Formula & Symmetry & Case & Theory & Result \\
\hline
CuBeSi$_{3}$ (copper beryllium silicide) & P3m1 & without spin polarization & DFT-r2SCAN & cell volume per atom 15.8 Å3/atom \\
ScRu$_{2}$Ge$_{2}$ (scandium ruthenium germanide) & I4/mmm & - & DFT-PBEsol & net magnetization 0.00 μ_B/atom \\
CsBaVO4 & P212121 & - & DFT-r2SCAN & D$_{calc}$ 4.96 g cm⁻³; energy above the convex hull of competing phases -16 meV per atom; energy of cohesion 5.54 eV/atom \\
HgWS$_{2}$ (mercury tungsten sulfide) & P$\bar{6}$m2 & compare: mixture & RPBE against the same mixture relaxed again & energy above the competing-phase mixture (RPBE) 61 meV per atom \\